Calculated properties

With LAK, we obtain for Xe (xenon) [P63/mmc, No. 194] (remark: doubtful: it includes the strain energy of another functional's geometry) a total energy with respect to the body-centered cubic phase of -8.51 meV per atom.